DFT results

With DFT (PBEsol), we obtain for Ti4MnCo (space group Cmmm) a DOS within ~0.2 eV of E_F of 1.256 states/eV per atom, a Voigt–Reuss–Hill shear modulus of 61.64 GPa, an isotropic Young's modulus in the Voigt–Reuss–Hill (VRH) scheme of 163.8 GPa, a Hill-averaged Poisson ratio of 0.329, a polycrystalline P-wave velocity of 6.278 km s⁻¹ and a polycrystalline transverse sound velocity of 3.171 km s⁻¹.
With DFT (r2SCAN), we obtain for rhombohedral magnesium cobalt bismuth oxide MgCo2BiO6 (space group R3) (biaxially strained by -1% in the (0001) plane) a DOS within ~0.2 eV of E_F of 0.380 states/eV per atom, an energy difference ΔE with respect to the unstrained lattice of 2.461 meV/atom and a mean in-plane stress σ_∥ (positive = tensile) of -3.770 GPa.
Calculations on HfZr2Ag (space group P4/mmm) (+2% biaxial strain in the (110) plane, other dimensions held) with DFT (PBEsol) yield a DOS within ~0.2 eV of E_F of 0.834 states/eV per atom, an average v_F of 2.692 10⁵ m/s, an energy difference ΔE with respect to the unstrained lattice of 11.31 meV/atom and a mean in-plane stress σ_∥ (positive = tensile) of 4.516 GPa.
Calculations on hexagonal magnesium platinum gallium germanide Mg4Pt2GaGe (space group P-6m2) with DFT-LDA yield a DOS within ~0.2 eV of E_F of 0.163 states/eV per atom.
With DFT (PBEsol), we obtain for tetragonal intermetallic CoNi5Ir (space group I4mm) a DOS within ~0.2 eV of E_F of 1.542 states/eV per atom, a near-E_F spin polarization of -53.97 % and a maximum local spin moment of 1.722 μB.
Calculations on orthorhombic palladium platinum nickel boride PdPtNi4B2 (space group Amm2) (biaxially strained by +0.8% in the (001) plane) with DFT (PBEsol) yield a DOS within ~0.2 eV of E_F of 0.679 states/eV per atom, an energy difference ΔE with respect to the unstrained lattice of 1.229 meV/atom and a mean in-plane stress σ_∥ (positive = tensile) of 2.361 GPa.
With DFT (PBEsol), we obtain for orthorhombic indium sulfide In3S4 (space group Cmmm) (uniaxial strain ∥ [010]: -3%, transverse dimensions constant) a DOS within ~0.2 eV of E_F of 0.135 states/eV per atom and an axial stress under uniaxial loading (tensile positive) of -4.328 GPa.
With r2SCAN+rVV10, we obtain for rhombohedral Cu3TeO3F3 (space group R3) a DOS within ~0.2 eV of E_F of 0.459 states/eV per atom, a near-E_F spin polarization of -99.80 % and a maximum local spin moment of 0.639 μB.
Calculations on delta-Pd2Al3 with AM05 yield a DOS within ~0.2 eV of E_F of 0.234 states/eV per atom.
Calculations on orthorhombic YRu2BP (space group Cmcm) with SCAN+rVV10 yield a DOS within ~0.2 eV of E_F of 0.433 states/eV per atom.
With DFT (PBEsol), we obtain for HgSnSTe (space group I-4m2) a DOS within ~0.2 eV of E_F of 0.293 states/eV per atom.
With DFT (r2SCAN), we obtain for monoclinic intermetallic La2IrRu2Ni (space group C2/m) a DOS within ~0.2 eV of E_F of 0.753 states/eV per atom.
Calculations on Fe2AsCl (space group R3m) with DFT (PBEsol) yield a DOS within ~0.2 eV of E_F of 0.604 states/eV per atom, an average v_F of 1.296 10⁵ m/s, a near-E_F spin polarization of -34.54 % and a maximum local spin moment of 2.812 μB.
Calculations on Ba5Hg (space group C2/m) with hybrid DFT (HSE06) yield a DOS within ~0.2 eV of E_F of 1.076 states/eV per atom, a Voigt–Reuss–Hill shear modulus of 7.10 GPa, an isotropic Young's modulus in the Voigt–Reuss–Hill (VRH) scheme of 17.24 GPa, a Hill-averaged Poisson ratio of 0.214, a polycrystalline P-wave velocity of 2.114 km s⁻¹ and a polycrystalline transverse sound velocity of 1.275 km s⁻¹.
Calculations on monoclinic VSnS2Se2 (space group Pm) (biaxially strained by +1.5% in the (100) plane) with DFT-LDA yield a DOS within ~0.2 eV of E_F of 0.520 states/eV per atom, a near-E_F spin polarization of 17.16 %, a maximum local spin moment of 0.510 μB, an energy difference ΔE with respect to the unstrained lattice of 3.606 meV/atom and a mean in-plane stress σ_∥ (positive = tensile) of 1.805 GPa.
With rVV10, we obtain for trigonal intermetallic Fe3Co3Pd4 (space group P3m1) a DOS within ~0.2 eV of E_F of 1.055 states/eV per atom, a near-E_F spin polarization of -55.14 % and a maximum local spin moment of 2.770 μB.
Calculations on tetragonal intermetallic NiMo7 (space group P4/mmm) with DFT (PBEsol) yield a DOS within ~0.2 eV of E_F of 0.860 states/eV per atom.
Calculations on HgAsP (space group C2) (-2.4% uniaxial strain along [010]) with DFT (r2SCAN) yield a DOS within ~0.2 eV of E_F of 0.279 states/eV per atom.
With DFT (PBEsol), we obtain for tetragonal intermetallic WMn2In (space group P4/mmm) a DOS within ~0.2 eV of E_F of 0.917 states/eV per atom, an average v_F of 1.774 10⁵ m/s, a near-E_F spin polarization of -73.39 %, a maximum local spin moment of 0.488 μB, a MAE (positive for easy axis) of -0.177 meV/atom and a MAE per unit volume (positive for easy-axis anisotropy) of -2.023 MJ/m³.
With WC, we obtain for tetragonal La2Pd4As3Sb (space group P-4m2) a DOS within ~0.2 eV of E_F of 0.437 states/eV per atom.
With r2SCAN+SOC, we obtain for cubic intermetallic TiCoNiZn (space group F-43m) a DOS within ~0.2 eV of E_F of 0.842 states/eV per atom.
With DFT (r2SCAN), we obtain for tetragonal BaYPdNiO5 (space group P4mm) a DOS within ~0.2 eV of E_F of 0.284 states/eV per atom.
Calculations on SrMg2Ag4 (space group I4/mmm) (+1% uniaxial strain along [110]) with hybrid DFT (HSE06) (remark: doubtful) yield a DOS within ~0.2 eV of E_F of 0.218 states/eV per atom.
Calculations on hexagonal Ti2GeN (space group P63/mmc) ([0001]–[1-100] shear strain: +4.5%) with TPSS yield a DOS within ~0.2 eV of E_F of 0.533 states/eV per atom.